DFT results

| Formula | System | Functional | Remark | 0 K formation energy E_form relative to wurtzite bulk (P63mc) and H2O(g) [meV per cation] | ΔE_parent−wz with bulk wurtzite (P63mc) as reference [meV per cation] |
|---|---|---|---|---|---|
| a free-standing (100) film of 6 cation layers cut from body-centred tetragonal (P42/mnm) AlN | indexed on a 5.3 × 5.3 × 3.1 Å cell, 2×1 cell, with 2 H2O taken up on each face per 33 Å² cell | r²SCAN on r²SCAN+rVV10 geometries | not checked against measurements | -106.9 | 63.7 |
| isolated (100)-oriented ZnO film with 6 cation layers, taken from the body-centred tetragonal P42/mnm structure | hkl for a 5.5 × 5.5 × 3.3 Å cell, 2×1 in-plane cell, +4 H2O per face per 36 Å² | r²SCAN on r²SCAN+rVV10 geometries | not checked against measurements | -100.3 | 65.5 |